Computed values

## lone zinc adatom on monolayer MoSe₂
r²SCAN+rVV10 results
remark: this method missed its lab check on barriers
E_a for hopping along the fast-diffusion direction: 0.024 eV

## isolated C atom adsorbed on a bare, distorted cubic TaN(100) slab
rev-vdW-DF2 results
remark: the same calculation in r2SCAN+rVV10 missed its lab check on barriers; the adatom is metastable, as it's lower once it enters or rearranges the surface; it may sink or react before it hops; a soft, vacancy-free slab, unlike the real crystal
E_a for hopping along the fast-diffusion direction: 2.119 eV
hopping barrier in the direction with the second-lowest diffusion barrier: 2.169 eV